Computed values

When an ordered monolayer of the amine C6H7N (R-NH2 → RNH2*, R = phenyl) on clean Ta(110) (surface density 4.35 molecules per nm², 2 in each cell) is calculated with BEEF-vdW on rev-vdW-DF2 geometries (remark: this kind of calculation missed its lab check; such changes were mostly too negative; not every molecule is bonded to the surface; a ring has leant over, and binds through its carbons), the work function shift ΔΦ on coating is -1.65 eV. When an ordered monolayer of the phosphonic acid C11H23O3P (R-PO(OH)2 → RPO3H* + ½ H2, R = undec-10-enyl) on bare Rh(111) (3.22 molecules per nm², 1 per cell) is calculated with rev-vdW-DF2 (remark: this kind of calculation missed its lab check; such changes were mostly too negative), the work function shift ΔΦ on coating is -1.13 eV. When an ordered monolayer of the thiol C11H24S (R-SH → RS* + ½ H2, R = undecyl) on bare Ir(111) (3.93 molecules per nm², 1 per cell) is calculated with optB88-vdW on rev-vdW-DF2 geometries (remark: this kind of calculation missed its lab check; such changes were mostly too negative; noisy by about 0.05 eV), the work function shift ΔΦ on coating is -1.91 eV. When an ordered monolayer of the alcohol C8H18O (R-OH → RO* + H*, R = octyl, H* on a surface anion) on bare β-Ga2O3(010) (1.46 molecules per nm², 1 per cell) is calculated with optB88-vdW on rev-vdW-DF2 geometries (remark: this kind of calculation missed its lab check; such changes were mostly too negative; includes a rearrangement of the surface), the work function shift ΔΦ on coating (vacuum-level step, excluding band bending) is -0.55 eV. When an ordered monolayer of the amine C10H6F17N (R-NH2 → RNH2*, R = 1H,1H,2H,2H-perfluorodecyl) on uncoated rutile-phase SnO$_{2}$(110) (surface density 3.11 molecules per nm², 2 in each cell) is calculated with optB88-vdW on rev-vdW-DF2 geometries (remark: this kind of calculation missed its lab check; sensitive to the slab's thickness; such changes were mostly too negative), the work function shift ΔΦ on coating (vacuum-level step, excluding band bending) is -1.38 eV. When an ordered monolayer of the alcohol C4H10O (R-OH → RO* + H*, R = butyl, H* on a surface anion) on pristine α-Al$_{2}$O$_{3}$(1$\bar{1}$02) (surface density 2.74 molecules per nm², 2 in each cell) is calculated with optB88-vdW on rev-vdW-DF2 geometries (remark: this kind of calculation missed its lab check; such changes were mostly too negative; protons moved, so the layer isn't quite the equation's product), the work function shift ΔΦ on coating (vacuum-level step, excluding band bending) is -1.32 eV. We ran rev-vdW-DF2 on an ordered monolayer of the thiol C6H6S (R-SH → RS* + ½ H2, R = phenyl) on clean Ni(111) (surface density 4.81 molecules per nm², 2 in each cell) (remark: this kind of calculation missed its lab check; such changes were mostly too negative) and found that its work function shift ΔΦ on coating is -1.94 eV. We ran rev-vdW-DF2 on an ordered monolayer of the alcohol C12H26O (R-OH → RO* + ½ H2, R = dodecyl) on clean Co(0001) (surface density 4.76 molecules per nm², 1 in each cell) (remark: this kind of calculation missed its lab check; such changes were mostly too negative) and found that its work function shift ΔΦ on coating is -2.12 eV. When an ordered monolayer of the carboxylic acid C12H24O2 (R-COOH → RCOO* + ½ H2, R = undecyl) on clean Al(111) (surface density 3.63 molecules per nm², 1 in each cell) is calculated with BEEF-vdW on rev-vdW-DF2 geometries (remark: this kind of calculation missed its lab check; such changes were mostly too negative; a thicker slab binds a little more weakly), the work function shift ΔΦ on coating is -1.29 eV. We ran r2SCAN+rVV10 on rev-vdW-DF2 geometries on an ordered monolayer of the sulfonic acid C6H6O3S (R-SO3H → RSO3* + ½ H2, R = phenyl) on clean Ru(0001) (surface density 4.54 molecules per nm², 2 in each cell) (remark: this kind of calculation missed its lab check; such changes were mostly too negative) and found that its work function shift ΔΦ on coating is -3.06 eV. When an ordered monolayer of the carboxylic acid C11H5F17O2 (R-COOH → RCOO* + H*, R = 1H,1H,2H,2H-perfluorodecyl, H* on a surface anion) on bare tetragonal SrTiO3(001), SrO-ended (surface density 1.65 molecules per nm², 1 in each cell) is calculated with optB88-vdW on rev-vdW-DF2 geometries (remark: this kind of calculation missed its lab check; such changes were mostly too negative), the work function shift ΔΦ on coating (vacuum-level step, excluding band bending) is 1.25 eV. When an ordered monolayer of the phosphonic acid C18H39O3P (R-PO(OH)2 → RPO3* + H2, R = octadecyl) on bare Pt(111) (3.75 molecules per nm², 1 per cell) is calculated with optB88-vdW on rev-vdW-DF2 geometries (remark: this kind of calculation missed its lab check; such changes were mostly too negative; noisy by about 0.05 eV), the work function shift ΔΦ on coating is -1.37 eV. When an ordered monolayer of the alkyne C8H6 (R-C≡CH → RCC* + ½ H2, R = phenyl) on clean RuAl(110) surface (surface density 3.99 molecules per nm², 2 in each cell) is calculated with rev-vdW-DF2 (remark: this kind of calculation missed its lab check; r2SCAN+rVV10's magnetism here may be an artefact; such changes were mostly too negative), the work function shift ΔΦ on coating is -1.20 eV.